r²SCAN+rVV10 gives polar orthorhombic (Pca21) ZrO2 with Sn on 6.25% of the cation sites ((001) film at 0% biaxial strain, one quasi-random Zr30Sn2O64 cell) (remark: not checked against measurements) a lattice constant a of 5.275 angstrom, a b-axis lattice parameter of 5.057 angstrom and a lattice constant c of 5.084 angstrom.
HSE06-D3//r²SCAN+rVV10 predicts that GaMe3 adsorbed on fluorinated α-Al2O3(0001), with 5.1 terminal F and 5.1 bridging F per nm² (coverage 0.73 per nm², intact) (remark: not checked against measurements; partly dissociated, with a bond stretched by over 18%; at best metastable, as a reacted form is lower in r2SCAN+rVV10; a bond of the surface opens) has an E<sub>ad</sub> (negative values indicate attraction to the surface) of -1.02 eV.
rev-vdW-DF2 gives SiH<sub>3</sub> adsorbed on the Ru/Si-terminated (110) facet of RuSi with CsCl-type structure at an F precoverage of 12.3 per nm² (0.97 nm² cell) (remark: the surface itself rearranges; the layer rearranges into a lower form than its reference; may include a further rebuilding of the surface) a net Bader charge of the adsorbate of 0.44 e, a work-function difference between the surface with and without the adsorbate of -0.52 eV and a highest-frequency harmonic mode of the adsorbate of 2309 cm⁻¹.
DD-PBE0 on HSE06 geometries gives Zn at the Si position in 3C-SiC (3C polytype, charge 0, spin 1, about C3v symmetry, nucleus: Si with 4 C at 1.87 to 1.90 Å, 1.87 Å from the atom with the most spin, mean of 6 alike) (remark: the isotropic part lacks core polarization) a Fermi-contact hyperfine coupling a for silicon-29 of 8.53 MHz and an anisotropic ²⁹Si hyperfine constant b (A∥ = a + 2b) of -0.77 MHz.
HSE predicts that Au on Zr's site in ZrSiO4 (space group I41/amd) has an Au–O nearest-neighbour bond length for charge -3 of 2.30 angstrom and an off-centre displacement of the Au atom at charge -3 of 0.00 angstrom.
LAK on r²SCAN geometries gives a Zn atom (bonded to 4 O; 2.78 Å from the defect) at interstitial H (charge -1; as a hydroxyl; nearest metals Zn at 2.6 Å, Ga at 2.6 Å, Zn at 2.7 Å, Zn at 2.8 Å and Ga at 2.9 Å) in amorphous Ga-Zn oxide (Ga:Zn = 1:1) (remark: such values missed their lab check; a learned potential made the glass; metals trap two of the electrons; the sign means little, as η is near 1) a ⁶⁷Zn quadrupole coupling C_Q (eQV_zz/h) of 29.0 MHz.
r²SCAN+rVV10 predicts that an F atom (in F3Si; bonded to Si, and to Ta of the surface; one of 2 alike) of reacted SiF4 (split into F3Si (on Ta) and F (on Ta)) on uncovered (110) face of tantalum (coverage 0.81 per nm²) (remark: other products may be lower) has a d(F–Si) of 1.70 angstrom, a d(F–Ta_surf) of 2.26 angstrom and a height relative to the topmost heavy atom of the surface before adsorption of 2.4 angstrom.
r²SCAN+rVV10 predicts that a single V adatom on the Rh(110) surface (remark: this method missed its lab check on barriers; the adatom is metastable, as it's lower once it enters or rearranges the surface; functionals disagree on its spin; the slab's magnetism may be an artefact) has an adatom migration barrier for hopping in the most favorable direction of 0.110 eV, an E<sub>a</sub> for hopping along the second-fastest diffusion direction of 1.219 eV and an activation energy for adatom exchange with a surface atom of 0.190 eV.
r²SCAN predicts that In<sub>2</sub>O<sub>3</sub> (space group #206) (bixbyite-type structure, in tension along [110], other stresses relaxed) has a tensile Cauchy stress σ at a strain of 15% of 16.6 GPa, a tensile Cauchy stress σ at a strain of 16.2% of 16.5 GPa and a tensile Cauchy stress σ at a strain of 17.5% of 15.4 GPa.
r²SCAN ΔSCF gives a Ga atom (neighbours O at 1.81, 1.84 and 1.91 Å; H at 1.54 Å; nearest metal Zn at 3.03 Å; 1.54 Å from the defect) at an O vacancy holding one H (charge +1; as H on metal; the missing O was bonded to 2 Ga and 1 Zn; nearest metals Ga at 2.1 Å, Zn at 2.4 Å, Ga at 2.5 Å, Ga at 2.6 Å and Zn at 3.2 Å) in gallium zinc oxide (amorphous, 2 Ga per 1 Zn) (remark: not checked against measurements; a learned potential made the glass; without the cell's charged background, about 0.2 eV higher per unit of positive charge) a Ga 2p chemical shift in binding energy, referenced to the average of all Ga sites in the defect-free film of 0.05 eV.
LAK on r²SCAN geometries predicts that an H atom (of a hydroxyl; nearest O at 0.984 and 1.80 Å; its O has Ga at 1.99 Å (which has 5 O), Ga at 2.04 Å (6 O)) at interstitial H (charge -1; as a hydroxyl; nearest metals Zn at 2.4 Å, Ga at 2.4 Å, Ga at 2.5 Å, Ga at 2.7 Å and In at 2.9 Å) in amorphous In-Ga-Zn oxide (In:Ga:Zn = 3:2:1) (remark: such values missed their lab check, which had only other elements; a learned potential made the glass; metals trap two of the electrons, and in HSE06 such forms are almost never as stable as charge +1; includes a lasting rearrangement of the glass) has a C_Q(²H) of 0.226 MHz and a η<sub>Q</sub> of 0.01.
r²SCAN+rVV10 gives the band of the antisymmetric Ru-C stretch of CH bonded to two C and Ru (one mode per cell) at the reacting site before the step O-Ru(EtCp)* + N2H4 → O-Ru(NHNH2)* + EtCpH (earlier: Ru(EtCp)(dmpd) binds at O-H and loses dmpd as Hdmpd; dmpd = 2,4-dimethylpentadienyl) on α-cristobalite SiO2(101) with 4.9 single silanols per nm² (1.6 nm² cell) (remark: not checked against measurements; less sure, as it couples to atoms that were held) an out-of-plane IR intensity per cell of 0.0 km/mol.
r²SCAN-D4//ωB97X-D3(BJ) gives gaseous La(NMe2)2(OH) (name: bis(dimethylamido)(hydroxo)lanthanum) (remark: not checked against measurements) an ionization energy without geometry relaxation of 6.62 eV, an adiabatic ionization energy (AIE) of 6.25 eV, a vertical first electron affinity of 0.30 eV, an electron affinity E(optimized neutral) − E(optimized anion) of 0.44 eV and an anion vertical detachment energy of 0.51 eV.
GGA-PBEsol gives the Nb vacancy at the Si-terminated C40 NbSi<sub>2</sub>(10-12) surface (ideal cut, lowest-energy termination) (remark: not checked against measurements; may depend on the cell's size; may include the magnetism of the slab's underside; this ideal face wouldn't be stable in equilibrium) an effective formation energy (stoichiometric bulk reference, 300 °C) of 1.39 eV.
r²SCAN molecular dynamics predicts that the recoil ejection of O from the surface of O-modified Ge(100) (3.1 O atoms/nm² added to the clean p(2×2) buckled-dimer surface) (kick along the outward normal to the O atom, which has 2 O-Ge bonds to the surface and lies 0.13 Å below the highest atom, 1.28 nm² cell at 0 K, one trajectory after a recoil of 7.963 eV) has a potential energy gained by the system at time 66.34 fs of 6.66 eV and a potential energy gained by the system at time 86.48 fs of 6.50 eV.
HSE predicts that an O atom (bonded to 3 Al at 1.82 to 2.11 Å; 4.7 Å from the defect's centre; 6.7 Å into the amorphous Al2O3 from the interface) at an O vacancy (charge +2; 3.8 Å into the amorphous Al2O3 from the interface) in a stack of Al<sub>2</sub>O<sub>3</sub>-covered Si(001) (remark: one small model of the interface; includes a wider rearrangement of the stack; an unsure alignment) has an IAO-derived net atomic charge q(O) in the ground state of -0.86 e.
PBEsol ΔSCF on r²SCAN+rVV10 geometries predicts that a surface Zr atom (bonded to 6 O, and to F of the adsorbate; 1.2 Å below the adsorbate-free surface's top heavy atom) beside intact adsorbed CF4 on bare monoclinic ZrO2(-111) (coverage 0.75 per nm²) (remark: its lab check passed, but had no case like this; its calibration, in a metal, may not carry over; less sure for a transition metal in a compound) has a Zr 3d5/2 binding energy (referenced to the vacuum level of the adsorbate-free surface, calibrated to one measured line) of 186.61 eV.
r²SCAN+rVV10 on rev-vdW-DF2 geometries predicts that an ordered monolayer of the alkyne C6H10 (R-C≡CH → RCC* + ½ H2, R = butyl) on clean Al(111) single-crystal surface (3.63 molecules per nm², 1 per cell) (remark: not checked against measurements) has a work function Φ of the uncoated substrate of 4.17 eV.
r²SCAN predicts that an O atom (bonded to 2 Ga and 1 Zn; 2.66 Å from the defect) at an O vacancy holding one H (charge +1; as H on metal; the missing O was bonded to 3 Ga; nearest metals Ga at 1.9 Å, Ga at 2.0 Å, Ga at 2.3 Å, Ga at 3.4 Å and Ga at 3.4 Å) in amorphous Ga-Zn oxide (Ga:Zn = 5:1) (remark: not checked against measurements; a learned potential made the glass; without the cell's charged background, about 0.2 eV higher per unit of positive charge; with the core hole its sign may differ) has an initial-state contribution to the O 1s binding energy shift from the average over O atoms in the defect-free film of 0.13 eV and an O 1s binding energy shift in the initial-state approximation, relative to the same atom without the defect of -0.04 eV.
rev-vdW-DF2 on r²SCAN+rVV10 geometries predicts that one H2O molecule in borosilicate glass with four B to 15 Si (modelled as Si30B8O72) (at one cell's lowest site, centred 2.04 Å from the nearest atom of the undisturbed glass, closest contact O to B 1.63 Å) (remark: not checked against measurements; the glass is a bond-switching model) has a binding energy of the dissolved species in the host (free gas as zero, negative if bound) of -0.78 eV.
r²SCAN+rVV10 gives a cluster of 3 Mg atoms on a single layer of 1T-HfS<sub>2</sub> (unreacted with the surface) (remark: this method missed its lab check) an energy of the heaped or upright form relative to the flat-lying form of 0.00 eV.
ωB97X-D3(BJ) predicts that the reactant adduct of the vapor-phase abstraction step WO<sub>2</sub>Cl<sub>2</sub> + SiCl<sub>3</sub> → WO<sub>2</sub>Cl + SiCl<sub>4</sub> (doublet) has a S − S(separated reactants) at 298 K and 1 bar of -154.8 J/(mol K), a tungsten–chlorine interatomic distance for the additional bond joining the reactants of 3.23 angstrom, a Mayer bond order of the extra tungsten–chlorine bond connecting the two reactant fragments of 0.14, a Hirshfeld charge of the first reactant fragment of -0.03 e and a net unpaired spin population on the atoms from the first reactant of 0.05.
r²SCAN+rVV10 predicts that a bilayer of PtSSe (S-Pt-Se from the bottom) with its upper layer shifted 7/12 of the cell's long diagonal from AbC CaB stacking (sites lettered from the bottom, anions in capitals, AbC AbC is at 1/3) (remark: not checked against measurements) has a stacking energy relative to AbC AbC of 28.16 meV per unit cell, an interlayer distance between facing atomic planes of 3.133 angstrom and an electrostatic potential difference (vacuum above minus vacuum below) of 1288.0 mV.
TASK predicts that a silicon vacancy close to the interface between a SiO<sub>2</sub> overlayer and 4H-SiC(1-100) (5.5 Å into the 4H-SiC from interface 1, at a site bonded to 4 C) (remark: one site in one model; the same calculation in HSE06 missed its lab check) has a defect level (-1/-2) above E<sub>V</sub> of 4H-SiC of 2.06 eV and a defect level (-2/-3) above E<sub>V</sub> of 4H-SiC of 2.57 eV.
PW6B95-D3(BJ) on a saddle from the learned potential OrbMol-v2 predicts that MoBr<sub>4</sub> + HI → MoHBr<sub>4</sub>I (gas phase, oxidative addition) (remark: not checked against measurements; DFT didn't confirm this saddle) has a singlet TS electronic energy with respect to the isolated reactants of 91.2 kJ/mol and an electronic energy of the transition state with respect to the separated reactants, triplet pathway of 126.2 kJ/mol.
optB86b-vdW on r²SCAN geometries predicts that solute Sc atoms in TaN (space group #189) (rich limits set by the pure elements or spontaneous vacancies, ignoring other compounds) (remark: the same calculation in r2SCAN missed its lab check; may not be converged with the cell's size; this route is in doubt) has an equilibrium activation energy for diffusion by the Ta vacancy mechanism, relative to its most stable site (Ta-rich limit) of 7.00 eV and an equilibrium E<sub>a</sub> for Ta-vacancy-assisted diffusion from the ground-state site, N-rich of 4.31 eV.
r²SCAN+rVV10 predicts that the band of the antisymmetric C-H stretch of CH3 bonded to C (one mode per cell) at the reacting site after the step Pt(MeCp)Me3 → Pt(MeCp)Me2* + Me* on uncovered (111) face of iridium (1.0 nm² cell) (remark: other bonds also changed, which the equation doesn't show; the product may have lower forms) has an average bond length for the stretching mode of 1.093 angstrom and a Cartesian harmonic force constant k coupling the two atoms along their bond of 30.0 eV/Å².
PBEsol on rescaled r²SCAN geometries gives a freestanding 0.39-nm-thick (111)-oriented thin film of HfN (space group #225) (3 atomic layers, both faces Hf-terminated) a max. site magnetic moment of 0.17 Bohr magnetons, a minimum atomic magnetic moment m<sub>min</sub> (negative when opposite to the largest moment) of 0.00 Bohr magnetons and a net magnetic moment per 3-atom cell (sum of atomic moments) of 0.34 Bohr magnetons.
r²SCAN+rVV10 predicts that the band of the umbrella of CH3 bonded to Ga (2 modes per cell) at the reacting site before the step O-GaMe2* + H2O → O-GaMe(OH)* + CH4 (earlier: GaMe3 binds at O-H and loses Me as CH4) on a-InGaZnO<sub>4</sub> (6.9 OH/nm²) (1.2 nm² cell) (remark: not checked against measurements; one small patch, and a learned potential made the glass) has an out-of-plane IR intensity per cell of 3.1 km/mol.
r²SCAN gives Au diffusion by exchange with a vacancy in IrO<sub>2</sub> (space group #136) (on Ir's site, paired with a vacancy of Ir, rich limits set by the pure elements or spontaneous vacancies, ignoring other compounds) (remark: this method missed its lab check; a structure wasn't relaxed in its final electronic state; diffusion in real samples may be far faster) an E<sub>a</sub> for diffusion, equilibrium c<sub>v</sub>, Ir-rich of 8.34 eV and an E<sub>a</sub> for diffusion, equilibrium c<sub>v</sub>, O-rich of 5.48 eV.
HSE gives V_N defect in the interface region of Si<sub>3</sub>N<sub>4</sub> on Si(001) (0.5 Å into the Si from interface 2, at a site bonded to 3 Si, Fermi level at the VBM of Si, against N2 molecules) (remark: one site in one model; the carrier is trapped on other atoms nearby; its rebonding leaves an atom further out short of a bond; not checked against measurements) an E<sub>f</sub> (q = 0) of 3.44 eV.
PBE0-D3(BJ)/SMD//B3LYP-D4 gives the aqueous-phase oxidation of GeH<sub>3</sub>-SiH<sub>3</sub> (a model cluster for SiGe) with H<sub>2</sub>SO<sub>5</sub> at the Ge-Si bond (3 further explicit waters, etchant at 1 mol/L, its parts already together, one-step oxidation) (remark: this method missed its lab check; the change with temperature is unreliable; ωB97M-V's barriers for Ge and SiGe are far above those from measured etch rates) a log10 k (Eyring, per bond, k in s⁻¹, 80 °C, 1 M preassociated etchant) of -5.5 and a log10 k (Eyring, per bond, k in s⁻¹, 130 °C, 1 M preassociated etchant) of -4.3.